Calculated properties

Compound & Case & Theory & Remark & ⁹¹Zr quadrupole coupling constant C$_Q$ [MHz] \\
\hline
m-ZrO$_2$ & Cu-on-Zr substitution, charge +2, spin 3/2, about C1 symmetry, nucleus: Zr with 7 O at 2.04 to 2.36 Å, 2.36 Å from the atom with the most spin & r2SCAN on HSE06 geometries & not checked against measurements; a lower, rearranged state exists; the ground state is unsure & -33.9 \\